{"formula": "PbGe3Se4", "sg": "Pm", "case": "-1.5% biaxial strain in the (001) plane", "xc": "LDA", "cell volume per atom [A^3/atom]": 22.6}